non-crystalline In–Ga–Zn oxide with [In]:[Ga]:[Zn] = 1:1:2, Zn atom (neighbours O at 1.90, 1.92, 1.94 and 2.05 Å; nearest metal Zn at 3.01 Å; 5.85 Å from the defect) at interstitial H (charge 0; as H on metal; nearest metals Zn at 1.7 Å, In at 1.8 Å, Zn at 2.7 Å, Ga at 3.3 Å and In at 3.4 Å)
functional: LAK on r2SCAN geometries
remark: a learned potential made the glass; the structure isn't a minimum in HSE06; this form is never the stable one in HSE06
net s spin on the atom (in its PAW sphere): -0.004 electrons
net p spin on the atom (in its PAW sphere): 0.001 electrons
net d spin on the atom (in its PAW sphere): 0.029 electrons

amorphous In-Ga-Zn oxide (In:Ga:Zn = 2:2:1), O atom (bonded to 3 Ga at 1.84 to 1.99 Å), defect-free, quenched sample 5
functional: r²SCAN
remark: such values missed their lab check; a learned potential made the glass
quadrupole coupling C_Q of ¹⁷O: 5.38 MHz
field-gradient asymmetry η: 0.53